Computed values

Task: estimate the CCSD(T)//ωB97X-D3(BJ) result for the gas-phase ion-pair dissociation e⁻ + CF3O → CF3⁺ + O⁻ + e⁻ (parent molecule: trifluoromethoxy radical) (remark: not checked against measurements).
Answer: thermodynamic threshold (T = 0 K) 11.79 eV

Task: estimate the r²SCAN+rVV10 result for the reaction HfCl4 → HfCl3* + Cl* at a full inhibitor layer of hexanethiol (bound by HexSH → C6H13S* + ½ H2; 5.7 per nm²), less one molecule per cell, on clean Ru(0001) surface (1.57 nm² cell) (remark: not checked against measurements; the inhibitors move aside, over an unknown barrier; the top may be a constrained point on the way into the layer).
Answer: ETS relative to the separated reactants 0.58 eV and shift of the transition-state energy by the inhibitor, inhibited less uninhibited surface, each at its best site 3.40 eV

Task: estimate the DFT-r2SCAN result for an extra W atom in amorphous Ta50C25N25 (relaxed from the largest voids, mean over sites) (remark: a learned potential made the glass).
Answer: atoms-in-molecules (AIM) charge on W at the saddle of the easiest diffusion jump 0.58 e, VB(W) at the TS of the lowest-Ea hop 16.1 Å3, m_W at the transition state (TS) of the lowest-barrier hop 0.0 Bohr magnetons and dNN(W) at the saddle point of the lowest-barrier hop 2.02 angstrom

Task: estimate the RPBE//rev-vdW-DF2 result for (CH3)3CNH* → (CH3)3CN* + H* on the Si-terminated TaSi2(10-12) surface.
Answer: intrinsic activation energy of the surface step, from the adsorbed reactant 1.24 eV

Task: estimate the LAK on r²SCAN geometries result for zinc-blende SiC (3C, F-43m) with 6.25% B substitution on the Si sublattice (3.0×10²¹ dopants/cm³) (periodic array of neutral dopants, at the undoped r2SCAN lattice, no spin-orbit coupling) (remark: not checked against measurements).
Answer: EV − EF 0.262 eV and energy difference between the conduction band edge and the Fermi level (Ec − EF) 2.391 eV

Task: estimate the harmonic transition-state theory on r²SCAN+rVV10//rev-vdW-DF2 result for the elementary step Co(CO)4* → Co(CO)3* + CO* on CoSi(100) with mixed Co/Si termination (remark: the same calculation in rev-vdW-DF2 missed its lab check on barriers; it probably has a faster way to split; no saddle was found on the path; the slab's lower magnetic state isn't used; a reactant or product has no intact minimum).
Answer: log10 of the backward rate constant in site⁻¹ s⁻¹ at 300 °C and unit coverages -1.5

Task: estimate the HSE06 on r²SCAN geometries result for silicon-doped InAs (F-43m) with a dopant concentration of 5.6×10²⁰ atoms/cm³ (3.12% of the indium replaced) (periodic array of neutral dopants, at the undoped r2SCAN+rVV10 lattice, no spin-orbit coupling) (remark: not checked against measurements).
Answer: doping-induced valence band edge shift (aligned at the host cores) -0.058 eV, valence-band-edge spectral weight after doping 97 %, Si share of the VB edge 0.3 %, ΔEC on doping (host-core aligned) -0.147 eV, spectral weight retained by the conduction band edge 95 % and fraction of the conduction band edge state on silicon 2.3 %

Task: estimate the HSE06 on r²SCAN geometries result for heavily Sb-doped ZnO (P6₃mc) at a doping level of 8.8×10²⁰ cm⁻³ (2.08% of Zn replaced) (periodic array of neutral dopants, at the undoped r2SCAN lattice, site symmetry 3m, no spin-orbit coupling) (remark: this method missed its lab check; another form is close in energy, and other methods may prefer it).
Answer: calculated energy gap change due to doping, between the band edges of host character 0.171 eV

Q: What does harmonic transition-state theory on RPBE//rev-vdW-DF2 give for the reaction Al(N(CH3)2)* + H* → Al* + HN(CH3)2* on Al-terminated RuAl(100)?
A: The common logarithm of the rate constant of the forward reaction in s⁻¹ per site, at 200 °C and unit coverages is -4.9, the common logarithm of the rate constant of the forward reaction in s⁻¹ per site, at 300 °C and unit coverages is -1.6, the common logarithm of the rate constant of the forward reaction in s⁻¹ per site, at 400 °C and unit coverages is 0.7 and the log10 of the backward rate constant in site⁻¹ s⁻¹ at 300 °C and unit coverages is 2.6.

Task: estimate the scalar-relativistic MP2 result for the isolated neutral Rb–Rb diatomic system (lowest electronic state found, head-on collision, by centre-of-mass energy) (remark: not checked against measurements).
Answer: closest-approach distance at 1000 eV 0.630 angstrom and closest-approach distance at 3000 eV 0.4473 angstrom

Task: estimate the r²SCAN+rVV10 result for a freestanding ZrO2 membrane with (100) faces and 6 cation layers, derived from the monoclinic P21/c polymorph (with 2 H2O taken up on each face per 28 Å² cell) (remark: this method missed its lab check).
Answer: surface energy per unit area (mean of both faces, relative to the crystal and free H2O at 0 K) -0.09 J m-2 and average adsorption energy E_ads per H2O molecule, referenced to the clean slab (negative if favourable) -1.767 eV

Q: What does rev-vdW-DF2 give for Ta(NH2)(HF)F4* on the N-terminated ε-TaN(10-11) surface (remark: some starts fell apart, so it may be short-lived)?
A: The shortest adsorbate-to-substrate Ta–N bond distance is 2.29 angstrom, the shortest Ta(adsorbate)–Ta(surface) bond length is 2.96 angstrom, the shortest adsorbate-to-substrate F–Ta bond distance is 2.05 angstrom, the shortest adsorbate-to-substrate N–Ta bond distance is 2.14 angstrom, the d_max(Ta-F) within the adsorbate is 2.40 angstrom and the intramolecular Ta–N bond length of the adsorbed species is 2.25 angstrom.

Task: estimate the DFT-r2SCAN result for 4H-SiC (P63mc) with B on 2.08% of the C sites (1.0×10²¹ cm⁻³) (periodic array of neutral dopants, site beside 4 Si (quasi-cubic), at the undoped r2SCAN lattice, site symmetry 3m, no spin-orbit coupling) (remark: the same calculation in HSE06 missed its lab check; another form is close in energy, and other methods may prefer it).
Answer: calculated energy gap change due to doping, between the band edges of host character -0.134 eV

Task: estimate the CCSD(T)//ωB97X-D3(BJ) result for the gas-phase dissociation ZrOI2 → ZrOI + I (remark: not checked against measurements).
Answer: dissociation energy at 0 K 3.64 eV

Q: What does HISS + one-dimensional multiphonon theory with HSE06 coupling give for C on O's site next to interstitial H in alpha-quartz SiO2 (space group P3221) (net spin 1 μB at charge 0 and 0 μB at charge -1) (remark: depends on where the coupling is taken; such values missed their lab check badly, and real capture can be far faster)?
A: The electron capture cross-section σn at 300 K via direct multiphonon emission, defect charge q = 0 before capture is 1e-20 cm².

Q: What does DFT-HSE06 give for interstitial B in monoclinic As2Se3 (space group P21/c) (remark: a lower state may be missing; this method missed its lab check)?
A: The lowest value of q among the stable charge states is -1 e.

Q: What does harmonic transition-state theory on rev-vdW-DF2 give for the reaction HCO* → CH* + O* on Si-terminated C49-TiSi2(021) (axes a < c < b) (remark: this method missed its lab check on barriers)?
A: The decadic logarithm of the forward rate coefficient in s⁻¹ at 200 °C is 10.0, the decadic logarithm of the forward rate coefficient in s⁻¹ at 300 °C is 10.4, the decadic logarithm of the forward rate coefficient in s⁻¹ at 400 °C is 10.8 and the log10 of the backward rate constant in site⁻¹ s⁻¹ at 300 °C and unit coverages is -6.5.

Task: estimate the one-shot HSE06 on r²SCAN+rVV10 orbitals and geometries result for a free-standing (011) film of 8 cation layers cut from polar orthorhombic (Pca21) Hf0.5Zr0.5O2 (polar axis c, Hf and Zr in alternate planes, 1×2 cell, with 1 × (OH⁻ added on the positive face and H⁺ added on the negative face) per 75 Å² cell) (remark: not checked against measurements; includes the effect of the field from its faces' net charge).
Answer: surface excess energy per unit area relative to the parent crystal and gaseous H2O at 0 K, averaged over both sides 1.313 J m-2 and formation energy relative to monoclinic P21/c bulk and gas-phase H2O at 0 K 450.1 meV per cation

Q: What does ωB97X-D3(BJ) give for gaseous CH⁺ (singlet, cation of: methylidyne)?
A: The stockholder (Hirshfeld) charge on C is 0.79 e and the stockholder (Hirshfeld) charge on H is 0.21 e.

Task: estimate the LAK on r²SCAN geometries result for an O atom (bonded to 2 Ga and 1 Zn; 2.58 Å from the defect) at an O vacancy (charge 0; the missing O was bonded to 2 In, 1 Ga and 1 Zn; nearest metals In at 1.8 Å, In at 1.9 Å, Ga at 2.2 Å, Zn at 2.5 Å and Ga at 3.6 Å) in a-In–Ga–Zn–O with cation ratio In:Ga:Zn = 1:3:2 (remark: such values missed their lab check; a learned potential made the glass; the sign means little, as η is near 1).
Answer: electric quadrupole coupling constant C_Q of the O-17 nucleus -4.33 MHz

Task: estimate the r²SCAN+rVV10 result for an 8-layer stack of H-MoTe2 in AbA BcB CaC AbA BcB CaC AbA BcB stacking (sites lettered from the bottom, anions in capitals) (remark: not checked against measurements).
Answer: fraction of the CBM state localized on layer 3 from the bottom 22 %, fraction of the CBM state localized on layer 4 from the bottom 7 %, fraction of the CBM state localized on layer 5 from the bottom 2 %, fraction of the CBM state localized on layer 6 from the bottom 0.00 %, fraction of the CBM state localized on layer 7 from the bottom 0.00 % and fraction of the CBM state localized on layer 8 from the bottom 0.00 %

Q: What does r²SCAN + T-matrix and Boltzmann transport give for Zn on C's site in 4H-SiC (space group P63mc) (4H polytype, hexagonal (h) C site, charge -1, 1 unpaired electron, no free-carrier scattering, averaged over directions) (remark: this method missed its lab check on dopants that give free carriers; the defect's scattering is probably a little low; leaves out scattering by the defect's spin or reorientation; rough, as its electronic state depends on the k-points)?
A: The number density of defects degrading the 300 K lattice thermal conductivity by 10% is 9.3e+17 per cm³ and the number density of defects degrading the 300 K lattice thermal conductivity by 50% is 2.2e+19 per cm³.

Q: What does PBE0-D3(BJ)//ωB97X-D3(BJ) give for the gas-phase reaction Al(CH3)3 + SiH(OSiH3)3 → Al(Si(OSiH3)3)(CH3)2 + CH4 (second reactant: a molecular model of a hydride; surface modeled: silica) (remark: not checked against measurements)?
A: The ΔH‡(298 K) relative to separated reactants on the singlet surface is 115.6 kJ/mol.

Task: estimate the PBE0-D3(BJ)//ωB97X-D3(BJ) result for the gas-phase dissociative electron attachment e⁻ + MoO2Cl(OMe) → MoO2(OMe)⁻ + Cl (remark: not checked against measurements).
Answer: thermodynamic threshold (T = 0 K) 2.61 eV

Q: What does optB88-vdW//r²SCAN+rVV10 give for the reaction Ru(PhEt)(Et-chd) → Ru(PhEt)* + Et-chd (Ru(PhEt)(Et-chd) = (1-ethyl-1,4-cyclohexadiene)(ethylbenzene)ruthenium) on a-Al2O3 with a surface OH coverage of 7.2 per nm² (1.11 nm² cell) (remark: r2SCAN+rVV10 missed its lab check on barriers; a lower path may exist; from a constrained structure, not a true saddle; one patch of a glass that a learned potential made; the slab has a lower form)?
A: The activation barrier from the adsorbed state is 2.50 eV and the ETS relative to the separated reactants is 1.07 eV.

Task: estimate the DD-r²SCAN result for interstitial Ag in monoclinic HfO2 (space group P21/c) (net spin 1 μB at charge 0 and 0 μB at charge -1) (remark: one charge is never the lowest (negative U); one vibration describes it poorly; such values missed their lab check).
Answer: SHR in charge state 0, from the geometry of charge state -1 59, effective vibrational energy ħΩ of the charge 0 state along the 0/-1 configuration coordinate 22 meV, SHR in charge state -1, from the geometry of charge state 0 43 and effective vibrational energy ħΩ of the charge -1 state along the 0/-1 configuration coordinate 20 meV

Task: estimate the PBEsol on r²SCAN geometries result for substitutional Sn on the Si site (Sn_Si) in molybdenum silicide (MoSi2) (space group I4/mmm, no. 139) (remark: not checked against measurements; may not be converged with the cell's size).
Answer: heat of solution of tin (references: bulk Sn and bulk Si) 2.10 eV

Task: estimate the DFT-PBEsol result for Al substituting for Si at the (011) twin boundary in MnP-type NiSi (one solute atom per 0.66 nm²) (remark: not checked against measurements).
Answer: E_seg at the most stable segregation site, relative to a substitutional site in bulk NiSi (negative if bound) 0.07 eV

Q: What does DFT-PBEsol give for the polar orthorhombic Pca2_1 phase of HfO2 with 12.5% of its cations replaced by Y clustered on neighbouring sites and 3.12% of its O sites vacant for charge compensation (stress-free, Hf28Y4O62 cell) (remark: not checked against measurements)?
A: The Hill average of the bulk modulus, KH is 205 GPa and the VRH shear modulus is 88 GPa.

Q: What does RPBE give for Al_3 on clean TiN(100) (lowest form found, unreacted with the surface) (remark: the same calculation in r2SCAN+rVV10 missed its lab check)?
A: The average adatom–adatom binding energy per atom of the cluster, isolated-adatom reference (positive = attractive) is 0.45 eV, the energy to remove one atom from the cluster as an isolated adatom is 0.57 eV, the ΔE per atom relative to bulk metal is 0.61 eV and the energy released per atom on forming the adsorbed cluster from free gas-phase atoms (positive if exothermic) is 2.55 eV.

Q: What does ωB97X-D3(BJ) give for gaseous Co(MeCp)2 (name: bis(methylcyclopentadienyl)cobalt)?
A: The energy of zero-point vibrations is 6.113 eV.

Task: estimate the harmonic transition-state theory on r²SCAN+rVV10//rev-vdW-DF2 result for MoBr(ad) + H(ad) → Mo(ad) + HBr(ad) on Mo(110) (remark: the same calculation in rev-vdW-DF2 missed its lab check on barriers; only an estimate, as no saddle converged).
Answer: common logarithm of the rate constant of the forward reaction in s⁻¹ per site, at 200 °C and unit coverages -12.4, common logarithm of the rate constant of the forward reaction in s⁻¹ per site, at 300 °C and unit coverages -7.7 and common logarithm of the rate constant of the forward reaction in s⁻¹ per site, at 400 °C and unit coverages -4.5